crystal, case, theory, remark, result
Ge at the bcc Mo Σ9 (114)[1-10] symmetric tilt GB, one solute atom per 0.84 nm², GGA-PBEsol, only its sign in r2SCAN was checked against measurements, "effect of solute on work of separation, per solute atom, Rice-Wang (positive = cohesion-enhancing, negative = embrittling), without solute rearrangement to other surface sites -1.14 eV"
"fluorinated wz-ZnO(10-10), 11.9 F nm⁻²", "reaction Zn(TMEDA)* + 2 F* → Zn vacancy + ZnF2(TMEDA)(g) (TMEDA = tetramethylethylenediamine) at a top Zn atom (originally bonded to 4 F and 1 O), 1.34 nm² cell", ωB97M-V//r2SCAN+rVV10, "not checked against measurements; a state may be metastable; the surface is metastable, as it has a lower form", desorption energy of the volatile etch product 2.96 eV
(110) face of silicon capped with hydrogen atoms, "reaction BCl3(g) + H* → BCl2* + HCl(g) (exchange with a surface group; the two bonds swap partners) at a surface Si atom, 1.25 nm² cell", HSE06-D3(BJ)//r2SCAN+rVV10, not checked against measurements, "adsorption energy before reaction, E(adsorbed) − E(separated) -0.36 eV; reaction energy with both reactants and products at infinite separation 0.69 eV; energy change from separated reactants to products still adsorbed on the surface 0.51 eV; desorption energy of the gas-phase product 0.19 eV"
beta-ZrF4 (100), "reaction Zr(Me2amd)* + F* + H(Me2amd)(g) → Zr(Me2amd)2* + HF(g) (Me2amd = N,N'-dimethylacetamidinate) at a top Zr atom (originally bonded to 6 F), 1.54 nm² cell", rev-vdW-DF2//r2SCAN+rVV10, not checked against measurements; a state may be metastable, ΔE_uptake of the ligand 0.51 eV
N_O in low-density a-InGaZnO4 (5.53 g/cm³), "at an O site originally bonded to Zn at 1.96 Å, In at 2.05 Å, In at 2.07 Å, Fermi level at the conduction band minimum, against ½N2 and ½O2", HSE06 (relaxed in HSE06), "a learned potential made the glass; not checked against measurements, and a related check on crystals missed; one site in one model", "defect formation energy, q = 0 4.36 eV; defect formation energy, q = -1 3.75 eV"
pair of neutral B and Sb atoms in vacuum, "lowest electronic state found, spin-unrestricted", scalar-relativistic r2SCAN, -, excess of α over β electrons at an interatomic distance of 1 Å 0.00; excess of α over β electrons at an interatomic distance of 1.1 Å 0.00; excess of α over β electrons at an interatomic distance of 1.2 Å 0.00; excess of α over β electrons at an interatomic distance of 1.3 Å 0.00; excess of α over β electrons at an interatomic distance of 1.4 Å 0.00; excess of α over β electrons at an interatomic distance of 1.5 Å 0.00
gas-phase dissociative ionization e⁻ + Ge(OMe)3 → Ge(OMe)2 + OCH3⁺ (rearranged) + 2 e⁻, -, PBE0-D3(BJ)//ωB97X-D3(BJ), not checked against measurements, minimum energy thermochemically required for the reaction at 0 K 8.80 eV
gas-phase reaction SiH2(NCMe) → SiH2 + MeCN, NCMe: acetonitrile, PBE0-D3(BJ), -, "d_reactant(Si-N), leaving ligand 1.882 Å; Wiberg-Mayer bond order to the leaving group (total) 0.70; relaxed force constant of the bond that breaks 138 N/m; QTAIM charge of the leaving ligand in the reactant -0.16 e; D_e (frozen fragment geometries) 120 kJ/mol"
gas-phase dissociation GaMe2(CF3) → GaMe(CF3) + CH3, -, ωB97M-V//ωB97X-D3(BJ), not checked against measurements, BDE at 0 K 3.28 eV
"amorphous Si3N4 with NH2 and NH surface densities of 4.3 and 4.3 nm⁻², respectively", "Hf atom (bonded to 4 N, and to N of the surface) of intact adsorbed Hf(NMe2)4, coverage 0.86 per nm²", HSE06 ΔSCF on r2SCAN+rVV10 geometries, "not checked against measurements; one small patch, and a learned potential made the glass; the surface is metastable, as it has a lower form; a bond of the surface opens; less sure for a transition metal in a compound", "BE(Hf 4f7/2) − BE(Hf 4f7/2, Hf bonded to 4 N in gaseous Hf(NMe2)4) -0.12 eV"
gas-phase reaction GaMe2Cl + HF → GaMeFCl + CH4, -, CCSD(T)//PBE0-D3(BJ), -, ΔrH(298 K) -91.0 kJ/mol
an adatom of Br on free-standing monolayer 2H-WS2, -, dielectric-dependent range-separated hybrid r2SCAN, -, preferred charge state when the Fermi level lies at the middle of the band gap 0.00 e; most positive stable charge state 1 e; lowest accessible stable charge state q -1 e